Q: What does PBEsol ΔSCF on r2SCAN+rVV10 geometries give for an Al atom (bonded to 3 Cl, and to 3 O of the surface) of intact adsorbed AlCl3 on bare, unpassivated (0001) surface of the α polymorph of Al₂O₃ (surface concentration Γ = 0.73 nm⁻²) (remark: its lab check passed, but had no case like this; its calibration, in a metal, may not carry over)?
A: The core-level Al 2p3/2 binding energy (from the vacuum level of the adsorbate-free surface, calibrated to one measured line) is 80.37 eV.